crystal & space group & system & theory & remark & result & experimental value \\
\hline
TaTe$_{2}$ (tantalum ditelluride) & P6$_{3}$/mmc & nanosheet, layer number N = 1 & rSCAN & doubtful: it includes the strain energy of another functional's geometry & heat of formation -0.4 eV per atom & - \\
3R-niobium disulfide & - & - & optB88-vdW & - & heat of formation -1.2 eV per atom & NbS2 (phase not stated): formation enthalpy -1.23 eV/atom (298.15 K) \\
PtNiSi (100) surface & I$\bar{4}$m2 & 5.8 Å thick layer & SevenNet-0 (machine-learned potential) & - & E$_{surf}$ 1.4 J/m2 & - \\
Pb3HfZrTiO9 & P3m1 & - & PBE+U & - & V/N 14 Å3/atom & - \\
GaAlAsP (010) surface & Cm & 5.9 Å thick layer & HSE06@PBE & - & calculated smallest direct gap 1.116 eV & - \\
chalcopyrite BeSnAs$_{2}$ (110) surface & - & 7.9 Å thick layer & DFT-PBEsol & - & ionization potential (IP) 5.0 eV & - \\
MgCd$_{3}$SSe$_{3}$ (11$\bar{2}$0) surface & R3m & 6.4 Å thick layer & RPBE & doubtful: it includes the strain energy of another functional's geometry & E$_{surf}$ 0.3 J/m2 & - \\
TiTaGe$_{2}$Si$_{2}$ & F222 & - & DFT (LDA) & - & density of states N(E) averaged over approximately E$_{F}$ ± 0.2 eV 0.273 states/eV per atom & - \\